Computed values

NiRhO(AsO₄) (space group C2/c)
functional: r2SCAN meta-GGA
density: 5.59 g/cm³
energy above competing phases: 46 meV/atom
cohesive energy: 4.53 eV/atom

ZrV₂H₄ (space group I4₁/a)
functional: r²SCAN+D4
density: 5.69 g/cm³
energy above competing phases: 37 meV/atom
states at Fermi level: 0.46 per eV per atom

MnSbO₄ (space group I4₁md)
functional: r²SCAN+rVV10
density: 6.11 g/cm³
cohesive energy: 4.79 eV/atom
states at Fermi level: 0.125 per eV per atom

LaNiO3 (space group R-3c)
functional: r2SCAN meta-GGA
density: 7.24 g/cm³
energy above competing phases: -74 meV/atom
cohesive energy: 5.91 eV/atom
states at Fermi level: 0.12 per eV per atom
experiment: density 7.212 g/cm³ (perovskite, from unit-cell volume)